ZnSn2O5 (Cmcm, #63) / DFT (r2SCAN) / E(VB) − E(VB−1): 0.58 eV
IrSCl (P3m1) / r²SCAN+rVV10 / E(VB) − E(VB−1): 1.08 eV
ReAlSi (P4/nmm) / DFT (r2SCAN) / E(VB) − E(VB−1): 0.09 eV
Rb2KCdCl5 (Immm) / r²SCAN+rVV10 / E(VB) − E(VB−1): 0.10 eV
Rb4SiTe4 (P42/nmc, #137) / r²SCAN+rVV10 / E(VB) − E(VB−1): 0.00 eV
Hg2Ta2F11 (C2/c, #15) / DFT (r2SCAN) / E(VB) − E(VB−1): 1.21 eV
RbK2AlP2 (Ibam, #72) / r²SCAN+rVV10 / E(VB) − E(VB−1): 0.36 eV
NaLi2CuS2 (Ibam, #72) / DFT (r2SCAN) / E(VB) − E(VB−1): 0.19 eV
full-Heusler Fe2NbAl (Fm-3m) / DFT (r2SCAN) / E(VB) − E(VB−1): 0.00 eV
Cs2La2ZrSe6 (C2/m, #12) / r²SCAN+rVV10 / E(VB) − E(VB−1): 0.00 eV
KPaSb2 (R-3m, #166) / r²SCAN+rVV10 / E(VB) − E(VB−1): 0.00 eV
Na2Hf(OH)6 (R-3, #148) / r²SCAN+rVV10 / E(VB) − E(VB−1): 0.00 eV